DFT results

HSE06+D3 predicts that GaS in P2/m has a calculated lowest direct bandgap of 2.93 eV, a density ρ of 3.99 g/cc and an E_compound − E_competing phases of 33 meV per atom. As measured, GaS (P63/mmc) has a density of 3.86 g/cm³ (298 K). As measured, GaS (hexagonal layered, P63/mmc) has a smallest direct gap of 3.1 eV.
r2SCAN+U predicts that Y4Cr2NbSbO14 in C2 has an atomic volume of 12.0 A^3/atom.
DFT (r2SCAN) gives Sn2Ba6NBr in R-3 a formation energy from the elements of -1.01 eV atom⁻¹.
DFT (r2SCAN) predicts that Ti4Sc3N7 in R3 has a ratio of the second-largest to the largest principal plasma energy of 0.92, a solar absorption efficiency of a flat surface of 41 %, a visible light transmittance of a film 10 nm thick of 78 %, a LSPR quality factor −ε′/ε″ (λ = 633 nm) of 0.93, an optical reflectivity at a wavelength of 633 nm of 49 % and a difference in %R between polarizations (λ = 633 nm) of 7 points.
DFT (r2SCAN) gives Ag2LiSb in I4/mmm a room-temperature resistivity of 30.9 uOhm cm.
DFT (r2SCAN) predicts that Y5Si3 in P63/mcm has a total magnetic moment per atom of 0.00 μB per atom.
linear response in r2SCAN predicts that InRhZr in P-62m has an electron-phonon mass enhancement parameter λ of 1.00.
DFT (r2SCAN) gives ordered Cs2Hg1.5Zn1.5GeSe6 in C2 a shear modulus G of 11 GPa and an elastic modulus (E) of 29 GPa.
r2SCAN+rVV10 predicts that BeZnS2 in P-4m2 has an atomic volume of 16.7 A^3/atom.
r2SCAN+rVV10 gives HfOS in P213 a maximum phonon frequency ω_max at the Gamma point (no NAC) of 605 cm⁻¹, a Raman efficiency of the most intense line between 120 and 400 cm⁻¹ of 317.4 10⁻⁹ per cm and steradian, an area of the most intense Raman band in the 120–400 cm⁻¹ range as a percentage of the full-spectrum area of 26 % and a Raman efficiency summed over all non-longitudinal modes between 120 and 400 cm⁻¹ of 760.2 10⁻⁹ per cm and steradian.
DFT (r2SCAN) predicts that MgCuAgGeTe4 in I-4 has a bulk modulus B0 of 46 GPa.
DFT-PBEsol predicts that LuSe in P-6m2 has a bulk modulus B0 of 87 GPa.
r2SCAN+U predicts that MnCaO3 in Pnma has a density ρ of 4.61 g/cc and an E_compound − E_competing phases of 12 meV per atom.
r2SCAN, for the best-conducting or the mean polarisation predicts that RuWTa2 in Fm-3m (remark: above a zero of ε1 at 0.47 eV that is too damped to count) has a lowest plasmon resonance energy (max-conductivity or avg. polarization) of 15.90 eV.
DFT (r2SCAN) predicts that Cu3TaMg2As4 in P-42m (gap: HSE06, wavelength: 589, thickness: 500) has a calculated Kane energy parameter of the lowest vertical band-to-band transition of 0.01 eV.
DFT (r2SCAN) gives Re3CoO in P-3m1 a density ρ of 15.94 g/cc, an E_compound − E_competing phases of 121 meV per atom, an atomisation energy per atom of 6.42 eV atom⁻¹ and a N(EF) of 0.74 per eV per atom.